Simulation summary

We ran TASK on a thin film exposing the (10-10) face of SnAs (t ≈ 10 Å, outermost As atoms replaced with Au) and found that its work function is 3.9 eV. When the (101) face of W3RuIr2 [No. 123] (film 10.7 angstroms in thickness) is calculated with optB86b-vdW, the work function is 4.8 eV. When a nanosheet of Nb2WMo2S10 [No. 8] (number of layers: 1) is calculated with vdW-DF2, the work function is 6.0 eV. When the (100) face of WRh2Co [No. 40] (film 8.5 angstroms in thickness) is calculated with optB88-vdW, the work function is 5.2 eV. When the (010) face of CoPdNi3 [No. 8] (film 5.1 angstroms in thickness) is calculated with DFT (r2SCAN), the work function is 4.4 eV. We ran DFT (r2SCAN) on the (11-20) surface of LaZnSi [P63/mmc] (4.2 Å film) and found that its work function is 3.3 eV. We ran DFT (r2SCAN) on the (10-10) face of Y2Rh3Si [No. 194] (film 9.5 angstroms in thickness) and found that its work function is 3.2 eV. When the (010) face of Mg8Au3Sn2 [No. 65] (film 20.5 angstroms in thickness) is calculated with hybrid DFT (HSE06), the work function is 4.5 eV.